Calculated properties

At the r2SCAN level, a suspended 0.86 nm diameter [100]-oriented nanowire of NiSi2 (space group Fm-3m) (Ni8Si16 per period, 24 atoms in total) (remark: not checked against measurements; magnetic here, unlike the bulk, perhaps spuriously) shows an excess energy over the bulk crystal (0 K) of 0.635 eV/atom and an excess energy per nominal surface area (0 K) of 1.68 J/m².
According to PBE0-D3(BJ)//ωB97X-D3(BJ), the gas-phase dissociative ionization e⁻ + Hthd → (CH3)3CC(O)CHC(OH)C(CH2)(CH3)2⁺ (rearranged) + H + 2 e⁻ (parent molecule: 2,2,6,6-tetramethyl-3,5-heptanedione (enol)) has a thermochemical threshold energy at 0 K of 9.36 eV.
At the r2SCAN+rVV10 level, a top La atom (originally bonded to 6 O) carrying 3 Cl (the surface has 3 H on its O atoms) on La2O3(0001) (hexagonal, bare surface) (lateral cell area of 1.20 nm²) (remark: a state may be metastable) shows a Bader charge of the La atom of 2.12 e, a total Bader charge of the ligands of -2.33 e, an outward displacement of the La atom of 0.26 Å, a length of the La atom's shortest bond to the surface of 2.33 Å and a number of the La atom's remaining bonds to the surface of 5.
According to optB88-vdW//r2SCAN+rVV10, the reaction N-H* + MoCl5 → N-MoCl4* + HCl at a full inhibitor layer of benzenethiol (bound by PhSH + NH2* → C6H5S* + NH3; 3.4 per nm²) on amorphous Si3N4 with 4.3 NH2 and 4.3 NH per 100 Å² of surface (lateral cell area: 1.16 nm²) (remark: not checked against measurements; its edge-sharing tetrahedra may be unusually reactive; one patch of a glass that a learned potential made; the slab has a lower form) has a transition-state energy (relative to the separated reactants) of 1.83 eV, an activation barrier (from the adsorbed state) of 2.58 eV, a shift of the transition-state energy by the inhibitor (inhibited less uninhibited surface, each at its best site) of 2.85 eV, a reaction energy (from the separated reactants to the adsorbed products) of 1.60 eV and a reaction energy (from the separated reactants to the separated products) of 1.19 eV.